| Compound | Symmetry | Theory | Result |
|---|---|---|---|
| SbSe2 | C2/m, No. 12 | r2SCAN+rVV10 | elastic constant (C11) 42.8 GPa; elastic constant (C12) 7.7 GPa; elastic constant (C13) 15.1 GPa; elastic constant (C22) 72.7 GPa; elastic constant (C23) 21.9 GPa; elastic constant (C33) 61.4 GPa |
| Sc3Al3C2O5 | P63/mmc, No. 194 | DFT (r2SCAN) | shear modulus 124 GPa; Young's modulus 306 GPa; Poisson ratio 0.24; density 3.68 g/cm³; hydrostatic bulk modulus 195 GPa; universal anisotropy index 0.04 |
| Ca2Rh3 | Cmce, No. 64 | DFT (r2SCAN) | formation energy -0.36 eV/atom |
| Mg2NiIr | P4/mmm, No. 123 | DFT (r2SCAN) | volume 14.3 Å³/atom |
| Co3SnB | Pm-3m | DFT (r2SCAN) | permittivity at 633 nm (ε1) 0.75; permittivity at 633 nm (ε2) 17 |
| AsN4S4F5 | P21/m, No. 11 | r2SCAN+rVV10 | distance to the next valence band 0.00 eV |
| Ti4VBi2 | I4/mcm, No. 140 | DFT (r2SCAN) | states at the Fermi level per eV per atom of its element (Ti 3d) 1.19; states at the Fermi level per eV per atom of its element (V 3d) 0.27; states at the Fermi level per eV per atom of its element (Bi 6s) 0.006; states at the Fermi level per eV per atom of its element (Bi 6p) 0.21 |
| VWFe | P4/nmm, No. 129 | DFT (r2SCAN) | interband ε2 (3 eV) 25; interband ε2 (5 eV) 13 |
| SrZn2MnF8 | I-4, No. 82 | r2SCAN+U shifted to the HSE06 gap | refractive index at long wavelengths 1.50; electronic permittivity 2.27; refractive index at 589 nm 1.51; birefringence at long wavelengths 0.008; birefringence at 589 nm 0.008; Abbe number 79 |
| Sr2SnI6 | C2/m, No. 12 | r2SCAN with spin–orbit coupling | r2SCAN gap with the coupling 2.52 eV |
| Y2PtAl6 | P-3m1, No. 164 | DFT (r2SCAN) | resistivity times mean free path along worst axis 17.3 ×10⁻¹⁶ Ω m² |
| FeSbTe | P21/c, No. 14 | DFT (r2SCAN) | states at the Fermi level per eV per atom of its element (Fe 3d) 0.21; states at the Fermi level per eV per atom of its element (Sb 5s) 0.014; states at the Fermi level per eV per atom of its element (Sb 5p) 0.066; states at the Fermi level per eV per atom of its element (Te 5s) 0.010; states at the Fermi level per eV per atom of its element (Te 5p) 0.080 |